Calculated properties

formula  symmetry  system  experiment  theory  result
tetragonal ordered Mg$_{0.125}$Cd$_{0.125}$Hg$_{0.75}$S  P$\bar{4}$2m, No. 111  Te-on-S substitution (next to 1 Cd and 3 Hg), 1 in 16  -  r2SCAN  cell length a 5.932 Å; c lattice constant 11.82 Å; ⟨d$_{NN}$⟩ (dopant site, 4-fold coordination) 2.777 Å; volume change per atom 1.983 %
Co4Ga3Ge  P4/mmm  -  -  PBEsol  cell length a 2.844 Å; c lattice constant 11.45 Å
rock-salt potassium iodide  -  -  a = 7.07 Å (rock-salt, 298 K), density 3.12 g/cm³ (cubic, 298 K)  PBEsol  cell length a 7.014 Å; mass density 3.195 g/cm3; mean distance to the closest neighbouring atom 3.507 Å; avg. distance from I to its 6 NNs 3.507 Å
triclinic Ag$_{3}$PO$_{4}$ (silver(I) phosphate)  P$\bar{1}$, No. 2  -  -  r2SCAN  cell length a 4.943 Å; b 5.573 Å; c lattice constant 9.321 Å
Hf3Zr3In  P63/m  Ge substituting for In, 1 in 4  -  r2SCAN  cell length a 8.404 Å; c lattice constant 5.102 Å; ⟨d$_{NN}$⟩ (dopant site, 12-fold coordination) 3.065 Å; volume change per atom -1.338 %
triclinic ordered In$_{0.5}$Al$_{1.5}$BAs$_{3}$  P1, No. 1  Ge-on-B substitution (site 1 of 2), 1 in 4  -  r2SCAN  cell length a 3.951 Å; b 6.833 Å; c lattice constant 10.39 Å; ⟨d$_{NN}$⟩ (dopant site, 4-fold coordination) 2.585 Å; volume change per atom 4.239 %
Sr2MgZn  P4/mmm  -  -  r2SCAN  cell length a 3.937 Å; c lattice constant 8.499 Å; mass density 3.340 g/cm3; mean distance to the closest neighbouring atom 3.436 Å; minimum interatomic distance 3.365 Å
MgYRh  P31m  Hf substituting for Y, 1 in 9  -  r2SCAN  cell length a 7.280 Å; c lattice constant 3.989 Å; ⟨d$_{NN}$⟩ (dopant site, 11-fold coordination) 3.029 Å; volume change per atom -1.307 %
monoclinic ordered SnS$_{1.25}$Se$_{0.25}$Te$_{0.5}$  Pm, No. 6  O-on-S substitution (site 3 of 5), 1 in 10  -  r²SCAN+D3(BJ)  cell length a 6.476 Å; b 3.741 Å; c lattice constant 12.46 Å; ⟨d$_{NN}$⟩ (dopant site, 3-fold coordination) 2.203 Å; volume change per atom -1.941 %
Bi3Se4  R-3m  -  a = 4.23, c = 40.5 Å (rhombohedral, related to tetradymite, hexagonal axes, electron diffraction)  r²SCAN+D3(BJ)  cell length a 4.316 Å; c lattice constant 37.95 Å
tetragonal YB$_{4}$ (yttrium tetraboride)  P4/mbm, No. 127  -  a = 7.086, c = 4.012 Å (tetragonal)  r2SCAN  cell length a 7.103 Å; c lattice constant 4.019 Å
tetragonal WCo$_{2}$Si$_{2}$  I4/mmm, No. 139  Nb-on-W substitution, 1 in 5  -  r2SCAN  cell length a 3.529 Å; c lattice constant 9.792 Å; ⟨d$_{NN}$⟩ (dopant site, 16-fold coordination) 2.889 Å; volume change per atom 0.673 %
trigonal ordered Ge$_{0.75}$Si$_{0.25}$  P3m1, No. 156  Bi-on-Si substitution (site 1 of 4), 1 in 12  -  r2SCAN  cell length a 3.989 Å; c lattice constant 26.06 Å; ⟨d$_{NN}$⟩ (dopant site, 4-fold coordination) 2.714 Å; volume change per atom 1.841 %
hexagonal Nb$_{2}$TiN$_{3}$  P$\bar{6}$m2, No. 187  -  -  r2SCAN  cell length a 2.936 Å; c lattice constant 8.425 Å
chalcopyrite CuInSe2  I-42d  Ag substituting for Cu, 1 in 10  -  r2SCAN  cell length a 5.828 Å; c lattice constant 11.73 Å; ⟨d$_{NN}$⟩ (dopant site, 4-fold coordination) 2.626 Å; volume change per atom 1.335 %
CaTiF6  Fm-3m  -  -  HSE06  cell length a 8.255 Å; mass density 2.384 g/cm3; mean distance to the closest neighbouring atom 1.914 Å; minimum interatomic distance 1.864 Å
tetragonal Pt$_{5}$MgAs  P4/mmm, No. 123  Cd-on-Mg substitution, 1 in 4  -  r2SCAN  cell length a 3.961 Å; c lattice constant 7.150 Å; ⟨d$_{NN}$⟩ (dopant site, 12-fold coordination) 2.840 Å; volume change per atom 0.902 %
hexagonal Hf$_{5}$Ge$_{3}$  P6$_{3}$/mcm, No. 193  Co-on-Ge substitution, 1 in 12  -  r2SCAN  cell length a 7.931 Å; c lattice constant 5.553 Å; ⟨d$_{NN}$⟩ (dopant site, 11-fold coordination) 2.868 Å; volume change per atom -0.400 %
tetragonal W$_{3}$TaGeSi$_{7}$  P4mm, No. 99  Nb-on-W substitution (next to 10 Si), 16.7% Nb  -  r2SCAN  cell length a 4.593 Å; c lattice constant 7.974 Å; ⟨d$_{NN}$⟩ (dopant site, 10-fold coordination) 2.676 Å; volume change per atom 1.108 %
Ti4GaN2  Cmcm  -  -  r2SCAN  cell length a 3.113 Å; b 10.34 Å; c lattice constant 10.74 Å
hexagonal magnesium diboride  -  Ag-on-Mg substitution, 1 in 24  -  r2SCAN  cell length a 3.071 Å; c lattice constant 3.516 Å; ⟨d$_{NN}$⟩ (dopant site, 12-fold coordination) 2.534 Å; volume change per atom 0.308 %
rhombohedral ordered GeS$_{0.25}$Se$_{0.25}$Te$_{0.5}$  R3m, No. 160  -  -  r2SCAN  cell length a 4.026 Å; c lattice constant 42.92 Å
SrLa3Zn2  P4/mmm  -  -  r2SCAN  cell length a 3.864 Å; c lattice constant 13.31 Å
Ti3Ta2C4  C2/m  Pb substituting for Ta, 1 in 6  -  r2SCAN  cell length a 10.28 Å; b 3.100 Å; c lattice constant 7.606 Å; ⟨d$_{NN}$⟩ (dopant site, 4-fold coordination) 2.482 Å; volume change per atom 2.162 %